First-principles data

r2SCAN-L gives Al3 As7 Ga3 In1 (R3m, rhombohedral) a computed band gap Eg of 0.55 eV.

HSE06 hybrid DFT gives Nb1 Pt2 (Immm, orthorhombic) ((001) in-plane biaxial strain of +1.6%) a computed band gap Eg of 0.00 eV.

WC gives Ga2 Lu1 N5 Sc2 (R-3m, rhombohedral) a computed band gap Eg of 0.84 eV.

r2SCAN+SOC predicts that O2 Ru1 (P4_2/mnm, tetragonal) has a computed band gap Eg of 0.00 eV. When it is measured, the band gap is 0 eV (rutile, metallic, no gap).

DFT-LDA gives Cu2 O3 Sr1 (Cmmm, orthorhombic) (at a pressure of 15 GPa) a computed band gap Eg of 0.00 eV.

HSE06 hybrid DFT predicts that In1 S1 Se1 Ti1 (R3m, rhombohedral) has a computed band gap Eg of 0.00 eV.

DFT (PBEsol) gives Be3 Mg3 S5 Te1 (P3m1, trigonal) a computed band gap Eg of 1.60 eV.

TPSS gives Cs2 F5 Mo1 (P4/mmm, tetragonal) (remark: not the ground state) a computed band gap Eg of 1.47 eV.